At the r²SCAN level, the (0 1 0) BaRe2O8·H2O surface [P-1] (a half-occupied layer of O2H4 termination above O) shows an occupied surface-state level above the bulk VBM of 0.27 eV, an onset of empty surface states below the bulk CB edge of 0.20 eV and a mean tensile surface stress (τ_11 + τ_22)/2 of 0.0 N/m.
According to HSE06 on a learned potential's paths, copper vacancy (V_Cu) diffusion in enargite-type copper thiophosphate (ion charge: 1, path: the easiest) has a migration barrier of 0.73 eV.
According to r²SCAN+rVV10 with HSE06 band edges, V_F in Ca2BiF [P21/c] has an unpaired electron count at charge +1 of 0.00 and an unpaired electron count at charge 0 of 1.
According to r²SCAN, the (1 0 0) Nd3Pt7Sb4 surface [C2/m] (NdPtSb termination above Sb) has a mean tensile surface stress (τ_11 + τ_22)/2 of 1.8 N/m.